According to r2SCAN, the point defect V_Se⁰ (3-fold site) in rhombohedral CrSe₈Sn₄ in #166 (26-atom cell) has a DOS near E_F (about ±0.4 eV) of 0.249 states/eV per atom, a spin polarization near the Fermi level of 28.60 %, a net μ_spin per cell of 5.444 μB and a maximum local spin moment of 3.158 μB. At the r2SCAN level, tetragonal BiSc₈Sn₃ in #107 shows a DOS near E_F (about ±0.4 eV) of 0.735 states/eV per atom and an energy relative to the composition-weighted average of Sc₂Sn and Sc₂Bi in their P4/nmm forms of -9.305 meV atom⁻¹. At the PBEsol level, the point defect V_La⁰ (site 2 of 2) in tetragonal AsLa₈Si₅ in #82 (28-atom cell) (remark: doubtful: the average over energy may be far from the value at the Fermi level itself, and can even change the other way) shows a DOS near E_F (about ±0.4 eV) of 0.690 states/eV per atom. According to r2SCAN, cubic Hf₂NOZr₆ in #225 has a DOS near E_F (about ±0.4 eV) of 0.763 states/eV per atom, an isotropic shear modulus μ (Hill approximation) of 75.61 GPa, a VRH-averaged elastic modulus E of 191.7 GPa, an energy relative to the composition-weighted average of HfZr₃O and HfZr₃N in their Pm3̄m forms of -10.97 meV atom⁻¹, a Poisson's ratio from the Hill-averaged bulk and shear moduli of 0.268 and a v_L (polycrystal) of 5.365 km s⁻¹. According to r2SCAN+SOC, LaPd4Zn7Ga in Cm (far pair) (remark: doubtful: the cells may differ in a second way, such as a distortion that only some of them made, so their differences needn't come from the stated change) has a DOS near E_F (about ±0.4 eV) of 0.441 states/eV per atom. According to HSE06, the point defect Au_Ir in tetragonal CuIr₂Zr in #123 (12.5% Au) has a DOS near E_F (about ±0.4 eV) of 0.303 states/eV per atom. At the HSE06 level, cubic Al₄HfSc in #216 shows a DOS near E_F (about ±0.4 eV) of 0.297 states/eV per atom. According to N12, the point defect Li_Cu in hexagonal AuCu₃ in #194 (1 in 18) has a DOS near E_F (about ±0.4 eV) of 0.301 states/eV per atom. According to PBEsol, the point defect I_Se (site 1 of 2) in monoclinic Pd₅Se₄ in #14 (1 in 16) has a DOS near E_F (about ±0.4 eV) of 0.445 states/eV per atom. According to HSE06, vanadium at the tantalum position in hexagonal Al₃RhTa₂ in #194 (1 in 12) has a DOS near E_F (about ±0.4 eV) of 0.469 states/eV per atom. At the PBEsol+SOC level, the point defect Fe_Ru in tetragonal RuSn₂ in #140 (25% Fe) shows a DOS near E_F (about ±0.4 eV) of 0.686 states/eV per atom, a net μ_spin per cell of 2.223 μB, a maximum local spin moment of 2.037 μB and a maximum magnitude of the site-projected orbital moment of 0.084 μB. At the HSE06 level, tetragonal As₂BaRuTa in #119 shows a DOS near E_F (about ±0.4 eV) of 0.357 states/eV per atom. According to PBEsol, the point defect As_Sn in trigonal CaPtSn in #157 (1 in 9) has a DOS near E_F (about ±0.4 eV) of 0.472 states/eV per atom. According to GAM, a neutral In vacancy (next to 4 Ag, 4 In and 4 Sn) in AgIn2Sn2 in I4mm (25-atom cell) has a DOS near E_F (about ±0.4 eV) of 0.438 states/eV per atom. At the r2SCAN-L level, the point defect V_Ge⁰ in tetragonal Ge₂PdRuSr in #119 (25-atom cell) shows a DOS near E_F (about ±0.4 eV) of 0.471 states/eV per atom. According to r2SCAN+SOC, cubic AuCaSnY in #216 has a DOS near E_F (about ±0.4 eV) of 0.349 states/eV per atom.